First-principles data

NaInSi2O6 (C2/c), (001) surface, 7.7 Å film by HSE06 -> IP 6.65 eV
Pd<sub>2</sub>InAl (P4/mmm) by HSE06 (remark: doubtful: it includes the strain energy of another functional's geometry) -> ΔH<sub>f</sub> -0.89 eV/atom
211 MAX phase Nb<sub>2</sub>AlC by PBEsol -> electronic density of states near the Fermi level (within about 0.4 eV) 0.369 states/eV per atom
Cs2TeCl4Br2 (I4/mmm) by LDA -> conduction-band effective mass 0.60 mₑ
TiTa<sub>4</sub>W<sub>5</sub>(110) (P4/mmm), film thickness 9.0 Å by HSE06 -> calculated band gap 0.00 eV
TaV<sub>3</sub>O<sub>10</sub> (P-4m2) by r²SCAN+D3(BJ) -> a-axis lattice constant 6.600 angstrom
Ta<sub>2</sub>V<sub>3</sub>Ni (R-3m), neutral tantalum on the nickel site (Ta<sub>Ni</sub>), 24-atom supercell, elemental reference states by HSE06 (remark: doubtful: it includes the strain energy of another functional's geometry) -> formation enthalpy -0.04 eV
Ta<sub>6</sub>SbAs<sub>8</sub>P<sub>3</sub> (P1), near configuration by HSE06 (remark: doubtful: it includes the strain energy of another functional's geometry) -> pair association energy (negative favors association) -0.057 eV